Calculated properties

With r²SCAN+rVV10, we obtain for a substrate-free HfO₂ film 5 cation layers thick, cut parallel to the (101) plane of the tetragonal P42/nmc crystal (2 O replaced with 2 NH per face per 45 Å² surface unit cell, indices based on a 3.6 × 3.6 × 5.2 Å unit cell) (remark: not checked against measurements; it may have no barrier to the lower form; only metastable) a surface energy per unit area (mean of both faces, relative to the crystal and free NH3 and H2O at 0 K) of 2.24 J m-2, an energy above the monoclinic bulk (space group P21/c), with NH₃ and H₂O referenced to the free molecules at 0 K of 753.9 meV per cation, an energy of reaction of the bare film with NH₃ to release H₂O, per O replaced by NH (exothermic if negative) of 0.959 eV and a relative energy (vs. this slab's lowest-energy structure found) of 13 meV per cation.
With HSE06 on r²SCAN+rVV10 geometries, we obtain for an m-ZrO₂ (111) slab in vacuum (P21/c, 3 cation layers) (without adsorbed species) (remark: not checked against measurements) a surface energy per unit area (mean of both faces) of 1.23 J m-2, a ΔE_tot w.r.t. the bulk P21/c phase of 630.7 meV per cation and a size of the vacuum-level shift from one face to the other of 0.00 eV.
Calculations on a vacuum-separated Hf₀.₅Zr₀.₅O₂ (100) slab containing 6 cation planes and constructed from the non-centrosymmetric orthorhombic structure (space group Pca2_1) (Ps along c, interleaved Hf and Zr atomic layers, nothing adsorbed) with HSE06 on r²SCAN+rVV10 geometries (remark: not checked against measurements) yield a surface energy per unit area (mean of both faces) of 1.45 J m-2, a ΔE_tot w.r.t. the bulk P21/c phase of 450.8 meV per cation, an energy of the parent bulk crystal relative to the bulk monoclinic (P21/c) phase of 66.5 meV per cation and an electron potential energy in vacuum outside the positive polar surface minus that outside the negative one of -0.20 eV.